PdNiGe₂ in No. 31, -0.5% [100] uniaxial strain by DFT (PBEsol) → density of states within about 0.2 eV of the Fermi energy 0.263 states/eV per atom, strain energy per atom 0.056 meV per atom, uniaxial normal stress (compression negative) -0.213 GPa
VWSi₄ in No. 65, -1% [100] uniaxial strain by DFT (LDA) → density of states within about 0.2 eV of the Fermi energy 0.322 states/eV per atom